First-principles data

According to EAM (force field), the (111) surface of Nb [Im-3m] (4.7 Å film) has a specific surface energy of 2.32 J m-2. In the lab, Nb (Im-3m) shows a mean surface energy of 2.1 J/m² (high temperature, printed temperature unit doubtful). According to DFT (LDA), a (010) slab of indium selenide InSe [Pnnm, #58] (slab thickness = 22.2 Å) has a specific surface energy of 0.61 J m-2. According to AM05, rock-salt CdO(001) surface (slab thickness = 11.8 Å) (remark: doubtful: it includes the strain energy of another functional's geometry) has a specific surface energy of 0.70 J m-2. Measurements on CdO (Fm-3m) find a mean surface energy of 0.5 J/m² (rough surface enthalpy from heat of dissolution of powder, heat of solution calorimetry). According to DFT-PBEsol, intermetallic SrAg2(110) surface [Imma, #74] (slab thickness = 6.0 Å) has a specific surface energy of 0.85 J m-2. According to DFT-PBE, a (010) slab of titanium tantalum silicide TiTaSi4 [Amm2, #38] (slab thickness = 5.3 Å) has a specific surface energy of 1.90 J m-2. According to DFT (LDA), the (0001) surface of TiGe [P63/mmc] (12.7 Å film) has a specific surface energy of 1.55 J m-2. At the DFT-PBEsol level, a (11-20) slab of gallium aluminum nitride GaAl2N3 [P-3m1, #164] (slab thickness = 5.8 Å) shows a specific surface energy of 2.71 J m-2. At the EAM (force field) level, intermetallic Mo2Co(101) surface [I4/mcm, #140] (slab thickness = 3.7 Å) shows a specific surface energy of 2.26 J m-2. According to DFT-PBEsol, a (001) slab of nickel silicide NiSi [Pmmn, #59] (slab thickness = 9.4 Å) has a specific surface energy of 2.15 J m-2. According to DFT-PBE, a (001) slab of barium iron selenide BaFe2Se3 [Pnma, #62] (slab thickness = 4.5 Å) (remark: not the ground state; doubtful: it includes the strain energy of another functional's geometry) has a specific surface energy of 0.38 J m-2. At the PET-OMAD-S (machine-learned potential) level, B3P2Sb(11-20) surface [P3m1, #156] (slab thickness = 8.5 Å) shows a specific surface energy of 1.39 J m-2. According to DFT (LDA), ordered SnS0.5Te0.5(010) surface [Cm, #8] (slab thickness = 4.3 Å) (remark: doubtful: it includes the strain energy of another functional's geometry) has a specific surface energy of 0.37 J m-2. At the DFT-PBEsol level, rock-salt PbS(001) surface (slab thickness = 5.9 Å) shows a specific surface energy of 0.19 J m-2. According to DFT (LDA), the (110) surface of NbAs [I41md] (8.5 Å film) has a specific surface energy of 2.27 J m-2. At the vdW-DF-cx level, w-AlN(11-20) surface (slab thickness = 6.3 Å) (remark: doubtful: it includes the strain energy of another functional's geometry) shows a specific surface energy of 2.75 J m-2. At the PW91 level, ZrSiO4(110) surface [F-43m, #216] (slab thickness = 8.8 Å) shows a specific surface energy of 1.43 J m-2. At the PBE+D3(BJ) level, ordered GaAs0.5Sb0.5(11-20) surface [P3m1, #156] (slab thickness = 8.4 Å) (remark: doubtful: it includes the strain energy of another functional's geometry) shows a specific surface energy of 0.58 J m-2. At the rSCAN level, intermetallic Pt2Al3(10-10) surface [P-3m1, #164] (slab thickness = 14.6 Å) (remark: doubtful: it includes the strain energy of another functional's geometry) shows a specific surface energy of 2.00 J m-2. At the DFT (LDA) level, the (010) surface of MoPt2-type VPt2 [Immm] (9.6 Å film) (remark: doubtful: it includes the strain energy of another functional's geometry) shows a specific surface energy of 3.23 J m-2. According to DFT (LDA), the (110) surface of tetragonal LaVO4 [I41/amd] (10.5 Å film) (remark: doubtful: it includes the strain energy of another functional's geometry) has a specific surface energy of 0.88 J m-2. At the DFT-r2SCAN level, a (110) slab of strontium calcium nitride SrCaN [P2/m, #10] (slab thickness = 12.6 Å) shows a specific surface energy of 0.61 J m-2. At the DFT (LDA) level, zinc-blende InSb(110) surface (slab thickness = 9.3 Å) (remark: doubtful: it includes the strain energy of another functional's geometry) shows a specific surface energy of 0.51 J m-2. At the PBEsol+D3(BJ) level, hcp Cd(0001) surface (slab thickness = 7.9 Å) (remark: doubtful: it includes the strain energy of another functional's geometry) shows a specific surface energy of 0.70 J m-2. Experiment gives Cd (phase not stated) a mean surface energy of 0.67 J/m² (573 K). According to DFT-r2SCAN, the (100) surface of HInO2 [Pmn21] (10.0 Å film) has a specific surface energy of 1.36 J m-2. At the DFT-PBEsol level, intermetallic NiAl5(100) surface [C2/m, #12] (slab thickness = 13.3 Å) shows a specific surface energy of 0.92 J m-2. According to PET-OMAD-S (machine-learned potential), a (100) slab of umangite (Cu3Se2) (slab thickness = 6.2 Å) has a specific surface energy of 1.15 J m-2. According to MEAM (force field), fcc Ni(111) surface (slab thickness = 6.1 Å) has a specific surface energy of 1.60 J m-2. As measured, Ni (Fm-3m) has a mean surface energy of 1.86 J/m² (in ultra high vacuum or helium). At the MACE-MPA-0 (machine-learned potential) level, Al3PAs2(010) surface [Imm2, #44] (slab thickness = 12.0 Å) shows a specific surface energy of 0.63 J m-2. According to PET-OMAD-S (machine-learned potential), lithium niobate-type ZnGeO3(11-20) surface (slab thickness = 5.0 Å) has a specific surface energy of 1.08 J m-2. According to DFT-r2SCAN, a (100) slab of palladium nickel indium antimonide PdNiInSb [Pmn21, #31] (slab thickness = 3.6 Å) has a specific surface energy of 0.84 J m-2. According to PET-MAD-S 1.6 (machine-learned potential), the (010) surface of Cu2Al3 [C2/m] (4.4 Å film) has a specific surface energy of 1.40 J m-2. At the WC level, ordered Mg0.6Zn0.4O(110) surface [I4/mmm, #139] (slab thickness = 6.4 Å) (remark: doubtful: it includes the strain energy of another functional's geometry) shows a specific surface energy of 1.07 J m-2.